Q: What does DFT (LDA) give for a (001)-oriented slab of Ti2Nb (thickness ~13 Å, Zr replacing the outermost Ti atoms)?
A: The work function Φ is 3.6 eV.

Q: What does DFT-PBEsol give for ScMo2Al4(101) (No. 139) (16.5 Å thick layer)?
A: The work function Φ is 4.6 eV.

Q: What does optPBE-vdW give for Co2PtCu2(110) (No. 71) (6.3 Å thick layer)?
A: The work function Φ is 5.2 eV.

Q: What does vdW-DF-cx give for the point defect Ta_Ti in a sheet of TiPtSe4 (1 of 6 replaced)?
A: The work function Φ is 4.7 eV.

Task: estimate the DFT-r2SCAN result for a (100)-oriented slab of PdAg3 (thickness ≈ 12 Å, indexed as {0001} in the underlying hexagonal cell, Au substituted for the outermost Ag).
Answer: work function Φ 5.1 eV

Task: estimate the rVV10 result for a sheet of Hf2TaSe6 (C2/m) (2 layers).
Answer: work function Φ 5.1 eV

Task: estimate the DFT-PBEsol result for L12 TiRh3(111) (11.0 Å thick layer).
Answer: work function Φ 4.8 eV

Task: estimate the DFT-r2SCAN result for the (001) surface of AuSn3Sb (P21/c) (11.9 Å film).
Answer: work function Φ 4.2 eV

Task: estimate the SOGGA result for Sc3Te4(110) (No. 12) (11.6 Å thick layer).
Answer: work function Φ 4.2 eV

Q: What does DFT-HSE06 give for a (001)-oriented slab of Fe4Zn3 (slab thickness ca. 10 Å, Miller indices {100} in the underlying cubic lattice, Ag substitution at the outermost Zn positions)?
A: The work function Φ is 4.2 eV.

Task: estimate the DFT-r2SCAN result for BaCuGe3(100) (No. 107) (9.0 Å thick layer).
Answer: work function Φ 3.6 eV

Task: estimate the DFT-HSE06 result for the (101) surface of LaNi4Si2 (I4/mcm) (7.7 Å film).
Answer: work function Φ 3.4 eV

Task: estimate the DFT-PBEsol result for Pt2Cu3Al2(11-20) (No. 160) (6.9 Å thick layer).
Answer: work function Φ 4.7 eV

Task: estimate the DFT-r2SCAN result for the (001) surface of IrPdSi2 (P21/m) (12.1 Å film).
Answer: work function Φ 4.7 eV

Q: What does HISS give for Mg4AgCu(100) (No. 97) (16.2 Å thick layer)?
A: The work function Φ is 3.5 eV.

Q: What does DFT-HSE06 give for a (010) film of ZrRuIn (about 12 Å thick ({001} on the underlying tetragonal axes), with Ga for the outermost In)?
A: The work function Φ is 3.2 eV.

Q: What does DFT-HSE06 give for the (110) surface of ZrCoNiSn (F-43m) (6.6 Å film)?
A: The work function Φ is 3.8 eV.

Task: estimate the DFT-PBEsol result for the (10-10) surface of Ta2RuFe3 (P63/mmc) (12.4 Å film) (remark: doubtful).
Answer: work function Φ 4.4 eV

Q: What does DFT-r2SCAN give for Ge9C(11-20) (No. 160) (5.8 Å thick layer)?
A: The work function Φ is 4.6 eV.

Q: What does DFT-HSE06 give for a neutral S-on-Sb antisite (site 3 of 4) in a sheet of Sb4STe5 (20-atom cell) (remark: doubtful)?
A: The work function Φ is 5.2 eV.

Q: What does DFT (LDA) give for a 2D form of GeSeTe (No. 25) (1L nanosheet) (remark: doubtful)?
A: The work function Φ is 4.3 eV.

Task: estimate the r²SCAN+rVV10+SOC result for La3ZnIn2(101) (No. 123) (10.8 Å thick layer).
Answer: work function Φ 3.2 eV

Q: What does rVV10 give for a 2D form of Nb2CSe2 (No. 166) (3-layer slab) (remark: doubtful: the differences between the cells may be largely numerical noise or rounding)?
A: The work function Φ is 5.2 eV.

Q: What does SG4 give for TaRu5Si4(101) (No. 123) (5.7 Å thick layer)?
A: The work function Φ is 4.7 eV.